Relaxed structures from a DFT study of La at the coincidence interface of Cu(111) with N-terminated TiN(111)

They can include metastable forms and reference structures, such as a clean host or a free molecule. Learned potentials proposed many of the starting structures, and made any amorphous part.

A periodic cell (Cu83LaN36Ti27), relaxed in r2SCAN with the first 30 atoms held:
147
Lattice="7.5849 4.3791 0 -7.5849 4.3791 0 0 0 22.9093" pbc="T T T"
Ti -0.851 1.461 18.439
Ti -3.37 2.925 18.439
Ti 1.687 2.925 18.439
Ti -5.907 4.39 18.439
Ti -0.851 4.391 18.439
Ti 4.206 4.391 18.439
Ti -3.379 5.839 18.439
Ti 1.677 5.84 18.439
Ti -0.841 7.304 18.439
N -5.062 2.926 19.383
N -0.005 2.925 19.383
N 5.052 2.926 19.383
N -0.005 0.006 19.515
N -2.533 1.466 19.525
N 2.523 1.466 19.525
N -2.533 4.385 19.515
N 2.523 4.385 19.515
N -0.005 5.845 19.525
Cu -1.255 0.756 21.129
Cu -2.557 2.927 21.129
Cu 2.499 2.927 21.129
Cu -6.315 5.093 21.129
Cu -3.784 5.135 21.129
Cu -1.259 5.093 21.129
Cu 1.273 5.135 21.129
Cu 3.798 5.093 21.129
Cu -0.029 7.306 21.129
Cu -5.062 2.926 21.278
Cu -0.005 2.925 21.278
Cu 5.052 2.926 21.278
Cu -2.618 4.384 0.247
Cu 2.439 4.382 0.245
Cu -1.367 2.193 0.287
Cu 1.182 2.182 0.298
Cu 3.686 2.198 0.282
Cu -5.139 4.395 0.293
Cu -0.085 4.398 0.29
Cu 4.975 4.398 0.297
Cu 7.496 4.383 0.25
Cu -1.348 6.562 0.301
Cu 1.163 6.574 0.286
Cu 3.71 6.561 0.304
Cu -0.173 1.458 2.318
Cu 2.355 1.462 2.332
Cu -3.961 3.654 2.328
Cu -1.444 3.659 2.314
Cu 1.092 3.655 2.315
Cu 3.616 3.661 2.317
Cu 6.153 3.655 2.331
Cu -2.713 5.846 2.312
Cu -0.173 5.845 2.335
Cu 2.356 5.832 2.319
Cu 4.886 5.844 2.347
Cu 1.09 8.032 2.321
Cu -0.26 2.924 4.348
Cu 2.27 2.926 4.346
Cu -1.544 5.131 4.34
Cu 1.012 0.728 4.362
Cu -2.782 2.926 4.377
Cu 4.798 2.936 4.363
Cu -4.052 5.112 4.366
Cu 1.007 5.108 4.358
Cu 3.545 5.114 4.38
Cu 6.082 5.117 4.374
Cu -0.251 7.301 4.373
Cu 2.28 7.279 4.356
Cu -0.392 4.413 6.335
Cu -1.6 2.202 6.422
Cu 0.923 2.191 6.377
Cu 3.447 2.198 6.385
Cu -5.383 4.324 6.37
Cu -2.887 4.391 6.417
Cu 2.198 4.381 6.385
Cu 4.768 4.412 6.413
Cu 7.268 4.378 6.424
Cu 0.923 6.543 6.414
Cu -1.621 6.597 6.416
Cu 3.465 6.562 6.449
Cu 2.1 1.352 8.343
Cu 0.754 3.716 8.303
Cu -1.721 3.673 8.448
Cu 3.46 3.696 8.377
Cu 0.865 7.956 8.445
Cu -0.406 1.487 8.462
Cu -4.193 3.613 8.527
Cu 5.973 3.685 8.526
Cu 2.1 5.789 8.484
Cu -3.01 5.857 8.462
Cu -0.504 5.871 8.455
Cu 4.649 5.876 8.537
Cu 0.588 0.478 10.435
Cu 4.683 2.933 10.438
Cu 0.571 5.27 10.442
Cu -0.74 2.931 10.473
Cu -4.337 4.979 10.531
Cu -1.895 5.08 10.498
Cu 5.769 5.131 10.55
Cu 3.334 5.19 10.55
Cu 2.026 7.248 10.492
La 1.896 2.905 10.692
Cu -3.096 2.913 10.874
Cu -0.583 7.257 10.926
N -2.481 1.455 12.312
N 0.072 2.916 12.336
N -7.525 4.397 12.307
N -2.474 4.379 12.305
N 0.065 5.818 12.308
N -2.505 7.297 12.344
N -4.999 2.92 12.358
N 2.606 4.394 12.363
N -4.98 5.82 12.368
Ti 5.946 4.384 13.333
Ti -1.639 5.833 13.322
Ti 0.904 7.301 13.326
Ti 0.89 1.439 13.415
Ti -1.614 2.92 13.352
Ti -4.163 4.381 13.387
Ti 0.89 4.399 13.41
Ti 3.419 5.836 13.389
Ti 3.449 2.92 13.468
N -0.81 1.461 14.673
N -3.323 2.921 14.678
N 1.721 2.921 14.687
N -5.861 4.373 14.684
N -0.81 4.381 14.672
N 4.259 4.391 14.691
N -3.324 5.829 14.689
N 1.723 5.847 14.684
N -0.805 7.299 14.662
Ti -2.495 1.457 15.898
Ti -5.035 2.923 15.903
Ti 0.038 2.921 15.907
Ti -7.559 4.378 15.896
Ti -2.493 4.387 15.898
Ti 2.551 4.376 15.919
Ti -5.034 5.847 15.92
Ti 0.025 5.845 15.894
Ti -2.494 7.301 15.904
N 0.856 1.461 17.128
N -1.672 2.923 17.122
N 3.388 2.924 17.131
N -4.194 4.38 17.125
N 0.856 4.387 17.128
N 5.918 4.384 17.127
N -1.667 5.843 17.127
N 3.39 5.846 17.125
N 0.857 7.302 17.124

A periodic cell (Cu83LaN36Ti27), relaxed in r2SCAN with the first 30 atoms held:
147
Lattice="7.5849 4.3791 0 -7.5849 4.3791 0 0 0 22.9093" pbc="T T T"
Ti -0.851 1.461 18.439
Ti -3.37 2.925 18.439
Ti 1.687 2.925 18.439
Ti -5.907 4.39 18.439
Ti -0.851 4.391 18.439
Ti 4.206 4.391 18.439
Ti -3.379 5.839 18.439
Ti 1.677 5.84 18.439
Ti -0.841 7.304 18.439
N -5.062 2.926 19.383
N -0.005 2.925 19.383
N 5.052 2.926 19.383
N -0.005 0.006 19.515
N -2.533 1.466 19.525
N 2.523 1.466 19.525
N -2.533 4.385 19.515
N 2.523 4.385 19.515
N -0.005 5.845 19.525
Cu -1.255 0.756 21.129
Cu -2.557 2.927 21.129
Cu 2.499 2.927 21.129
Cu -6.315 5.093 21.129
Cu -3.784 5.135 21.129
Cu -1.259 5.093 21.129
Cu 1.273 5.135 21.129
Cu 3.798 5.093 21.129
Cu -0.029 7.306 21.129
Cu -5.062 2.926 21.278
Cu -0.005 2.925 21.278
Cu 5.052 2.926 21.278
Cu -2.485 4.314 0.248
Cu 2.573 4.314 0.249
Cu 0.044 8.696 0.245
Cu -1.234 2.124 0.297
Cu 1.314 2.115 0.284
Cu -5.005 4.326 0.301
Cu 0.05 4.327 0.301
Cu 5.109 4.329 0.3
Cu -3.763 6.504 0.294
Cu -1.215 6.493 0.284
Cu 1.293 6.502 0.295
Cu 3.842 6.494 0.285
Cu 0.093 1.324 2.316
Cu -3.694 3.515 2.323
Cu -1.175 3.519 2.329
Cu 1.363 3.516 2.32
Cu 3.888 3.521 2.322
Cu -4.964 5.709 2.335
Cu -2.435 5.696 2.316
Cu 0.09 5.703 2.339
Cu 2.621 5.7 2.317
Cu 5.148 5.71 2.339
Cu -1.163 7.897 2.317
Cu 1.351 7.898 2.322
Cu -2.378 7.088 4.348
Cu -2.387 2.723 4.379
Cu 0.141 2.721 4.362
Cu 2.684 2.732 4.36
Cu -6.182 4.913 4.358
Cu -3.656 4.909 4.362
Cu -1.125 4.904 4.376
Cu 1.412 4.908 4.365
Cu 3.935 4.911 4.367
Cu 6.464 4.915 4.358
Cu 0.139 7.087 4.364
Cu 2.66 7.1 4.355
Cu -1.074 1.923 6.43
Cu 1.487 1.946 6.368
Cu -4.876 4.113 6.403
Cu -2.361 4.131 6.41
Cu 0.204 4.125 6.4
Cu 2.72 4.127 6.424
Cu 5.25 4.083 6.367
Cu -3.592 6.298 6.405
Cu -1.07 6.284 6.432
Cu 1.448 6.292 6.426
Cu 3.95 6.314 6.386
Cu 0.184 8.467 6.36
Cu 0.371 1.071 8.323
Cu 3.966 3.297 8.437
Cu -1.032 3.421 8.393
Cu 5.181 5.44 8.351
Cu -1.005 7.727 8.448
Cu -3.513 3.269 8.463
Cu 1.466 3.28 8.473
Cu -4.727 5.452 8.468
Cu 0.266 5.525 8.531
Cu 2.715 5.503 8.531
Cu -2.29 5.581 8.528
Cu 1.54 7.671 8.453
Cu 1.763 1.692 10.446
Cu 5.204 3.675 10.433
Cu -2.318 4.08 10.446
Cu -4.755 3.841 10.505
Cu 2.76 3.935 10.489
Cu -0.946 6.109 10.547
Cu 3.962 6.054 10.541
Cu 0.39 8.138 10.475
Cu 0.323 4.031 10.551
La -0.953 1.648 10.684
Cu -3.523 6.063 10.931
Cu 1.557 6.089 10.879
N -0.039 0.069 12.336
N 2.478 1.513 12.309
N -5.084 2.975 12.305
N 5.041 2.989 12.306
N -2.543 4.407 12.346
N -0.027 5.885 12.313
N -2.582 1.526 12.365
N -0.026 3.003 12.363
N 2.499 4.436 12.355
Ti 3.34 2.982 13.327
Ti -4.244 4.425 13.326
Ti -1.707 5.89 13.332
Ti 0.834 1.518 13.408
Ti 0.813 4.428 13.389
Ti 5.856 4.419 13.411
Ti 3.345 5.892 13.385
Ti 0.806 7.37 13.353
Ti -1.727 2.994 13.468
N -0.864 1.497 14.686
N -3.406 2.964 14.689
N 1.672 2.965 14.684
N -5.921 4.418 14.672
N -0.862 4.434 14.691
N 4.182 4.418 14.683
N -3.394 5.878 14.661
N 1.659 5.887 14.678
N -0.861 7.337 14.673
Ti -0.025 0.042 15.908
Ti -2.54 1.492 15.919
Ti 2.515 1.492 15.895
Ti -0.022 2.946 15.919
Ti 5.035 2.948 15.896
Ti -5.073 2.961 15.898
Ti -2.55 4.418 15.905
Ti 2.513 4.408 15.902
Ti -0.027 5.874 15.899
N 0.834 1.482 17.126
N -1.701 2.945 17.132
N 3.357 2.942 17.124
N -4.229 4.405 17.127
N 0.831 4.407 17.125
N 5.884 4.4 17.127
N -1.7 5.865 17.126
N 3.353 5.862 17.125
N 0.829 7.321 17.122

A periodic cell (Cu83LaN36Ti27), relaxed in r2SCAN with the first 30 atoms held:
147
Lattice="7.5849 4.3791 0 -7.5849 4.3791 0 0 0 22.9093" pbc="T T T"
Ti -0.851 1.461 18.439
Ti -3.37 2.925 18.439
Ti 1.687 2.925 18.439
Ti -5.907 4.39 18.439
Ti -0.851 4.391 18.439
Ti 4.206 4.391 18.439
Ti -3.379 5.839 18.439
Ti 1.677 5.84 18.439
Ti -0.841 7.304 18.439
N -5.062 2.926 19.383
N -0.005 2.925 19.383
N 5.052 2.926 19.383
N -0.005 0.006 19.515
N -2.533 1.466 19.525
N 2.523 1.466 19.525
N -2.533 4.385 19.515
N 2.523 4.385 19.515
N -0.005 5.845 19.525
Cu -1.255 0.756 21.129
Cu -2.557 2.927 21.129
Cu 2.499 2.927 21.129
Cu -6.315 5.093 21.129
Cu -3.784 5.135 21.129
Cu -1.259 5.093 21.129
Cu 1.273 5.135 21.129
Cu 3.798 5.093 21.129
Cu -0.029 7.306 21.129
Cu -5.062 2.926 21.278
Cu -0.005 2.925 21.278
Cu 5.052 2.926 21.278
Cu 0.001 0.007 0.245
Cu -2.538 4.387 0.246
Cu 2.524 4.379 0.246
Cu -1.285 2.197 0.297
Cu 1.264 2.185 0.291
Cu 3.776 2.196 0.291
Cu -5.054 4.394 0.291
Cu -0.001 4.397 0.298
Cu 5.061 4.398 0.298
Cu -1.26 6.564 0.298
Cu 1.247 6.571 0.297
Cu 3.793 6.559 0.298
Cu -0.009 1.467 2.321
Cu 2.523 1.465 2.321
Cu -6.323 3.652 2.322
Cu -3.795 3.65 2.321
Cu -1.295 3.672 2.316
Cu 1.258 3.656 2.322
Cu 3.793 3.657 2.322
Cu 6.345 3.67 2.316
Cu -2.531 5.847 2.323
Cu 2.522 5.812 2.316
Cu -2.533 1.465 2.357
Cu -0.005 5.845 2.357
Cu 1.26 0.736 4.343
Cu 2.53 2.932 4.343
Cu -0.061 2.963 4.319
Cu 5.118 2.963 4.32
Cu -3.789 5.114 4.343
Cu 2.53 7.236 4.319
Cu -1.249 0.753 4.402
Cu -2.548 2.932 4.401
Cu -1.279 5.131 4.401
Cu 1.259 5.097 4.4
Cu 3.797 5.096 4.402
Cu 0.021 7.312 4.4
Cu 1.151 2.262 6.27
Cu 3.907 2.263 6.271
Cu -5.058 4.257 6.27
Cu 0.028 0.024 6.464
Cu -1.3 2.219 6.459
Cu -2.559 4.404 6.465
Cu -0.034 4.407 6.455
Cu 2.528 4.352 6.465
Cu 5.093 4.408 6.458
Cu 1.265 6.535 6.456
Cu 3.792 6.536 6.459
Cu -1.228 6.596 6.454
Cu -0.16 1.453 8.548
La 2.527 1.466 8.458
Cu -3.701 3.526 8.548
Cu -1.265 3.663 8.546
Cu 6.325 3.653 8.546
Cu 1.198 3.791 8.54
Cu 3.859 3.801 8.548
Cu -2.378 5.836 8.54
Cu 2.523 5.843 8.546
Cu 1.179 7.909 8.541
Cu -2.529 1.466 8.586
Cu -0.001 5.845 8.58
Cu 0.032 2.905 10.505
Cu 5.02 2.906 10.506
Cu -5.059 2.964 10.505
Cu -2.481 2.91 10.662
Cu -1.254 5.125 10.657
Cu 1.245 5.119 10.657
Cu 6.28 5.079 10.662
Cu 3.778 5.164 10.661
Cu 0.002 7.285 10.658
Cu 1.197 0.709 10.808
Cu 2.535 2.991 10.812
Cu -3.744 5.071 10.812
N -2.531 1.465 12.285
N 2.525 1.465 12.28
N -2.518 4.371 12.307
N 2.531 4.404 12.307
N 7.563 4.381 12.306
N -0.002 5.845 12.274
N -5.056 2.931 12.408
N 0 2.92 12.408
N 5.048 2.925 12.409
Ti 0.839 1.465 13.4
Ti -1.691 2.925 13.356
Ti 3.367 2.929 13.401
Ti -4.215 4.386 13.403
Ti 0.839 4.388 13.351
Ti 5.896 4.39 13.356
Ti -1.687 5.846 13.35
Ti 3.37 5.845 13.356
Ti 0.839 7.304 13.35
N -0.85 1.464 14.682
N -3.371 2.924 14.682
N 1.681 2.928 14.68
N -5.904 4.383 14.68
N -0.846 4.388 14.677
N 4.21 4.389 14.681
N -3.372 5.845 14.68
N 1.679 5.844 14.677
N -0.844 7.303 14.678
Ti 0 0.004 15.903
Ti -2.533 1.465 15.897
Ti 2.525 1.466 15.909
Ti -5.064 2.93 15.903
Ti 0.002 2.925 15.902
Ti 5.051 2.92 15.902
Ti -2.532 4.39 15.903
Ti 2.52 4.383 15.903
Ti -0.004 5.844 15.9
N 0.838 1.464 17.127
N -1.692 2.924 17.123
N 3.365 2.927 17.127
N -4.216 4.386 17.127
N 0.837 4.389 17.126
N 5.895 4.388 17.123
N -1.686 5.845 17.126
N 3.369 5.844 17.124
N 0.836 7.302 17.126

A slab (Cu84LaN36Ti27), relaxed in r2SCAN with the first 30 atoms held:
148
Lattice="7.5849 4.3791 0 -7.5849 4.3791 0 0 0 34.14" pbc="T T F"
Ti -0.851 1.46 12.562
Ti -3.37 2.925 12.562
Ti 1.687 2.925 12.562
Ti -5.908 4.39 12.562
Ti -0.851 4.39 12.562
Ti 4.206 4.39 12.562
Ti -3.38 5.839 12.562
Ti 1.677 5.839 12.562
Ti -0.842 7.304 12.562
N -5.062 2.925 13.506
N -0.005 2.925 13.506
N 5.052 2.925 13.506
N -0.005 0.006 13.638
N -2.534 1.465 13.649
N 2.523 1.465 13.649
N -2.534 4.385 13.638
N 2.523 4.385 13.638
N -0.005 5.844 13.649
Cu -1.256 0.756 15.253
Cu -2.558 2.927 15.253
Cu 2.499 2.927 15.253
Cu -6.316 5.093 15.253
Cu -3.784 5.134 15.253
Cu -1.259 5.093 15.253
Cu 1.273 5.135 15.253
Cu 3.798 5.093 15.253
Cu -0.029 7.306 15.253
Cu -5.062 2.925 15.401
Cu -0.005 2.925 15.401
Cu 5.052 2.925 15.401
La 1.683 2.925 4.875
N 2.485 1.531 6.441
N 0.072 2.925 6.442
N 2.485 4.318 6.441
N 0.014 0.037 6.505
N -2.536 1.471 6.462
N -5.055 2.925 6.463
N 5.015 2.925 6.505
N -2.536 4.379 6.462
N 0.014 5.812 6.505
Ti -1.699 2.924 7.313
Ti -4.214 4.376 7.314
Ti 5.894 4.385 7.326
Ti -1.691 5.843 7.326
Ti 3.371 5.852 7.314
Ti 0.839 7.303 7.327
Ti 0.81 1.417 7.514
Ti 3.422 2.924 7.515
Ti 0.81 4.432 7.514
N -0.855 1.474 8.794
N -3.374 2.925 8.763
N 1.682 2.925 8.848
N -5.893 4.384 8.795
N -0.855 4.376 8.794
N 4.204 4.397 8.794
N -3.381 5.832 8.794
N 1.692 5.845 8.794
N -0.847 7.304 8.806
Ti 2.522 1.466 10.038
Ti -0.001 2.924 10.038
Ti -2.527 4.394 9.985
Ti 2.522 4.382 10.038
Ti 5.058 5.833 9.985
Ti -0.012 5.857 10.018
Ti -2.518 7.303 10.017
Ti 2.512 7.303 9.987
Ti -0.012 8.75 10.017
N 0.836 1.461 11.244
N -1.696 2.924 11.231
N 3.371 2.924 11.244
N -4.215 4.378 11.231
N 0.836 4.388 11.244
N 5.892 4.388 11.242
N -1.692 5.84 11.242
N 3.371 5.85 11.231
N 0.843 7.303 11.241
Cu -2.534 4.379 17.308
Cu 2.522 4.379 17.307
Cu 7.579 4.38 17.307
Cu -1.282 2.19 17.353
Cu 1.264 2.179 17.353
Cu 3.775 2.19 17.353
Cu -5.055 4.39 17.354
Cu 0.001 4.39 17.354
Cu 5.058 4.39 17.354
Cu -1.264 6.558 17.353
Cu 1.246 6.57 17.353
Cu 3.792 6.558 17.353
Cu -0.008 1.45 19.408
Cu 2.522 1.455 19.423
Cu -3.794 3.646 19.408
Cu -1.274 3.647 19.408
Cu 1.263 3.646 19.408
Cu 3.783 3.648 19.408
Cu -2.536 5.829 19.408
Cu -0.007 5.835 19.423
Cu 2.52 5.829 19.408
Cu 5.05 5.834 19.423
Cu -1.266 8.025 19.408
Cu 1.254 8.027 19.408
Cu -2.534 2.912 21.48
Cu -0.005 2.911 21.471
Cu 2.523 2.912 21.479
Cu -6.327 5.1 21.48
Cu -3.797 5.1 21.48
Cu -1.271 5.1 21.48
Cu 1.259 5.1 21.48
Cu 3.786 5.1 21.48
Cu 6.316 5.1 21.479
Cu -2.534 7.29 21.471
Cu -0.005 7.291 21.48
Cu 2.523 7.29 21.471
Cu -1.269 2.178 23.542
Cu 1.257 2.178 23.542
Cu -5.063 4.366 23.542
Cu -2.535 4.367 23.544
Cu -0.006 4.366 23.543
Cu 2.522 4.367 23.544
Cu 5.05 4.366 23.543
Cu -3.798 6.557 23.542
Cu -1.271 6.557 23.542
Cu 1.259 6.557 23.543
Cu 3.786 6.557 23.543
Cu -0.007 8.746 23.544
Cu -0.004 1.446 25.603
Cu -3.797 3.636 25.603
Cu -1.268 3.636 25.603
Cu 1.26 3.636 25.603
Cu 3.789 3.636 25.603
Cu -5.061 5.826 25.602
Cu -2.532 5.825 25.603
Cu -0.004 5.826 25.602
Cu 2.524 5.825 25.603
Cu 5.053 5.826 25.602
Cu -1.268 8.015 25.603
Cu 1.26 8.015 25.603
Cu -2.534 2.904 27.643
Cu -0.006 2.904 27.644
Cu 2.523 2.904 27.643
Cu -6.327 5.093 27.643
Cu -3.798 5.093 27.643
Cu -1.27 5.093 27.643
Cu 1.258 5.093 27.643
Cu 3.787 5.093 27.643
Cu 6.315 5.093 27.643
Cu -2.534 7.283 27.644
Cu -0.006 7.283 27.644
Cu 2.523 7.283 27.644

A slab (Cu84LaN36Ti27), relaxed in r2SCAN with the first 30 atoms held:
148
Lattice="7.5849 4.3791 0 -7.5849 4.3791 0 0 0 34.14" pbc="T T F"
Ti -0.851 1.46 12.562
Ti -3.37 2.925 12.562
Ti 1.687 2.925 12.562
Ti -5.908 4.39 12.562
Ti -0.851 4.39 12.562
Ti 4.206 4.39 12.562
Ti -3.38 5.839 12.562
Ti 1.677 5.839 12.562
Ti -0.842 7.304 12.562
N -5.062 2.925 13.506
N -0.005 2.925 13.506
N 5.052 2.925 13.506
N -0.005 0.006 13.638
N -2.534 1.465 13.649
N 2.523 1.465 13.649
N -2.534 4.385 13.638
N 2.523 4.385 13.638
N -0.005 5.844 13.649
Cu -1.256 0.756 15.253
Cu -2.558 2.927 15.253
Cu 2.499 2.927 15.253
Cu -6.316 5.093 15.253
Cu -3.784 5.134 15.253
Cu -1.259 5.093 15.253
Cu 1.273 5.135 15.253
Cu 3.798 5.093 15.253
Cu -0.029 7.306 15.253
Cu -5.062 2.925 15.401
Cu -0.005 2.925 15.401
Cu 5.052 2.925 15.401
La -4.218 4.386 4.873
N 0.006 0.005 6.457
N -2.539 1.475 6.457
N -0.01 2.916 6.477
N 5.046 2.915 6.458
N -5.022 2.993 6.464
N -2.612 4.384 6.463
N 2.533 4.384 6.476
N -5.022 5.776 6.463
N -0.01 5.853 6.476
Ti 0.824 1.463 7.335
Ti -1.685 2.911 7.335
Ti 3.374 2.935 7.335
Ti 0.838 4.384 7.328
Ti 5.895 4.384 7.309
Ti 3.375 5.833 7.335
Ti -1.685 5.856 7.336
Ti 0.824 7.305 7.334
Ti -4.219 4.384 7.759
N -0.849 1.464 8.783
N -3.363 2.905 8.818
N 1.685 2.92 8.795
N -5.927 4.386 8.818
N -0.854 4.386 8.796
N 4.208 4.386 8.783
N 1.683 5.849 8.795
N -3.366 5.862 8.819
N -0.846 7.304 8.782
Ti -2.541 1.477 9.992
Ti 0 2.932 9.993
Ti -7.575 4.383 9.991
Ti 2.514 4.384 9.992
Ti 0 5.836 9.992
Ti -2.541 7.29 9.994
Ti 2.515 1.482 10.053
Ti -2.514 4.385 10.053
Ti 2.514 7.288 10.051
N 0.827 1.466 11.241
N -1.683 2.915 11.241
N 3.37 2.936 11.241
N 0.838 4.383 11.232
N 5.895 4.384 11.23
N 3.37 5.833 11.242
N -1.681 5.853 11.242
N 0.827 7.3 11.242
N -4.219 4.384 11.252
Cu -0.003 0.014 17.307
Cu -2.531 4.394 17.306
Cu 2.526 4.394 17.307
Cu -3.789 2.193 17.354
Cu -1.279 2.205 17.354
Cu 1.267 2.193 17.354
Cu 3.777 2.204 17.354
Cu -5.053 4.404 17.352
Cu 0.004 4.404 17.352
Cu 5.061 4.405 17.352
Cu -1.261 6.572 17.354
Cu 1.249 6.584 17.354
Cu -2.529 1.482 19.422
Cu -0.002 1.478 19.408
Cu 2.527 1.482 19.423
Cu -6.325 3.675 19.407
Cu -3.788 3.674 19.407
Cu -1.268 3.675 19.407
Cu 1.268 3.674 19.407
Cu 3.789 3.675 19.407
Cu 6.325 3.673 19.407
Cu -2.531 5.856 19.408
Cu -0.001 5.862 19.423
Cu 2.526 5.857 19.408
Cu -1.261 0.76 21.479
Cu 1.266 0.76 21.479
Cu 5.059 2.95 21.47
Cu -5.053 2.95 21.47
Cu -2.525 2.95 21.478
Cu 0.003 2.95 21.47
Cu 2.531 2.951 21.479
Cu -3.789 5.139 21.479
Cu -1.263 5.139 21.48
Cu 1.268 5.139 21.479
Cu 3.794 5.139 21.479
Cu 0.003 7.33 21.479
Cu 0.004 0.035 23.543
Cu -3.789 2.226 23.542
Cu -1.259 2.226 23.542
Cu 1.268 2.226 23.542
Cu 3.797 2.226 23.542
Cu -5.053 4.414 23.542
Cu -2.524 4.414 23.543
Cu 0.004 4.414 23.542
Cu 2.532 4.415 23.543
Cu 5.061 4.414 23.542
Cu -1.261 6.605 23.542
Cu 1.269 6.605 23.541
Cu -2.52 1.5 25.601
Cu 0.008 1.5 25.602
Cu 2.536 1.5 25.601
Cu -6.313 3.69 25.602
Cu -3.785 3.69 25.602
Cu -1.256 3.69 25.602
Cu 1.272 3.69 25.602
Cu 3.8 3.69 25.602
Cu 6.328 3.69 25.602
Cu -2.521 5.879 25.602
Cu 0.008 5.88 25.601
Cu 2.536 5.879 25.602
Cu -1.258 0.771 27.643
Cu 1.271 0.771 27.643
Cu -5.05 2.961 27.643
Cu -2.522 2.961 27.643
Cu 0.007 2.961 27.643
Cu 2.535 2.961 27.643
Cu 5.063 2.961 27.643
Cu -3.786 5.15 27.643
Cu -1.258 5.15 27.643
Cu 1.27 5.15 27.643
Cu 3.799 5.15 27.643
Cu 0.007 7.34 27.643

A slab (Cu83LaN36Ti27), relaxed in r2SCAN with the first 30 atoms held:
147
Lattice="7.5849 4.3791 0 -7.5849 4.3791 0 0 0 34.14" pbc="T T F"
Ti -0.851 1.46 12.562
Ti -3.37 2.925 12.562
Ti 1.687 2.925 12.562
Ti -5.908 4.39 12.562
Ti -0.851 4.39 12.562
Ti 4.206 4.39 12.562
Ti -3.38 5.839 12.562
Ti 1.677 5.839 12.562
Ti -0.842 7.304 12.562
N -5.062 2.925 13.506
N -0.005 2.925 13.506
N 5.052 2.925 13.506
N -0.005 0.006 13.638
N -2.534 1.465 13.649
N 2.523 1.465 13.649
N -2.534 4.385 13.638
N 2.523 4.385 13.638
N -0.005 5.844 13.649
Cu -1.256 0.756 15.253
Cu -2.558 2.927 15.253
Cu 2.499 2.927 15.253
Cu -6.316 5.093 15.253
Cu -3.784 5.134 15.253
Cu -1.259 5.093 15.253
Cu 1.273 5.135 15.253
Cu 3.798 5.093 15.253
Cu -0.029 7.306 15.253
Cu -5.062 2.925 15.401
Cu -0.005 2.925 15.401
Cu 5.052 2.925 15.401
N -0.005 0.006 6.496
N -2.534 1.465 6.496
N 2.523 1.465 6.497
N -5.062 2.925 6.496
N -0.005 2.925 6.497
N 5.051 2.925 6.496
N -2.534 4.385 6.496
N 2.523 4.385 6.496
N -0.005 5.844 6.496
Ti 0.837 1.466 7.305
Ti -1.691 2.925 7.304
Ti 3.366 2.925 7.304
Ti -4.219 4.385 7.305
Ti 0.838 4.385 7.305
Ti 5.894 4.385 7.305
Ti -1.691 5.845 7.305
Ti 3.366 5.845 7.305
Ti 0.837 7.304 7.304
N -0.848 1.464 8.843
N -3.375 2.925 8.843
N 1.681 2.925 8.843
N -5.905 4.385 8.843
N -0.848 4.385 8.843
N 4.208 4.385 8.843
N -3.376 5.844 8.843
N 1.68 5.844 8.843
N -0.847 7.304 8.843
Ti -0.005 0.005 9.989
Ti -2.533 1.464 9.989
Ti 2.524 1.464 9.989
Ti -5.061 2.924 9.99
Ti -0.005 2.924 9.99
Ti 5.052 2.924 9.991
Ti -2.533 4.384 9.989
Ti 2.524 4.384 9.989
Ti -0.005 5.844 9.989
N 0.838 1.465 11.235
N -1.69 2.924 11.234
N 3.366 2.925 11.234
N -4.219 4.384 11.234
N 0.837 4.384 11.234
N 5.894 4.384 11.234
N -1.69 5.844 11.235
N 3.366 5.844 11.235
N 0.838 7.304 11.234
Cu -0.006 0.005 17.307
Cu -2.532 4.384 17.307
Cu 2.523 4.385 17.308
Cu -1.283 2.194 17.353
Cu 1.264 2.183 17.354
Cu 3.776 2.195 17.353
Cu -5.055 4.396 17.354
Cu 0.004 4.394 17.354
Cu 5.057 4.394 17.355
Cu -1.262 6.562 17.353
Cu 1.247 6.576 17.353
Cu 3.792 6.564 17.354
Cu -2.537 1.464 19.422
Cu -0.008 1.459 19.409
Cu 2.523 1.466 19.425
Cu -6.33 3.659 19.407
Cu -3.792 3.658 19.407
Cu -1.271 3.655 19.406
Cu 1.265 3.655 19.41
Cu 3.782 3.656 19.41
Cu 6.318 3.654 19.407
Cu -2.535 5.839 19.409
Cu -0.003 5.844 19.422
Cu 2.522 5.84 19.409
Cu -1.271 0.733 21.477
Cu 1.26 0.738 21.483
Cu -5.06 2.928 21.467
Cu -2.532 2.925 21.477
Cu 0 2.924 21.474
Cu 2.525 2.925 21.491
Cu 5.05 2.924 21.474
Cu -3.796 5.117 21.482
Cu -1.266 5.112 21.476
Cu 1.264 5.112 21.482
Cu 3.785 5.111 21.483
Cu -0.004 7.305 21.477
Cu -0.004 0.007 23.536
Cu -1.265 2.194 23.534
Cu -5.062 4.389 23.549
Cu -2.537 4.386 23.537
Cu 0 4.38 23.549
Cu 5.045 4.379 23.549
Cu -1.275 6.573 23.535
Cu 1.261 6.57 23.535
Cu 3.784 6.569 23.535
Cu 1.262 2.196 23.559
Cu 3.783 2.196 23.56
Cu 2.521 4.378 23.561
Cu -2.517 1.47 25.59
Cu 0.001 1.468 25.596
Cu -3.799 3.64 25.592
Cu -1.278 3.664 25.592
Cu 6.328 3.665 25.591
Cu -2.537 5.847 25.596
Cu -0.018 5.849 25.591
Cu 2.524 5.839 25.596
Cu 1.263 8.02 25.592
Cu 2.525 1.481 25.654
Cu 1.275 3.647 25.655
Cu 3.776 3.647 25.653
Cu -0.07 2.91 27.63
Cu -6.37 5.065 27.629
Cu -3.753 5.064 27.632
Cu 1.238 5.178 27.632
Cu 3.81 5.177 27.628
Cu -2.468 7.291 27.628
Cu -5.061 2.937 27.674
Cu -2.533 2.925 27.667
Cu -1.258 5.109 27.674
Cu 6.305 5.108 27.673
Cu -0.005 7.304 27.667
La 2.523 2.925 28.858
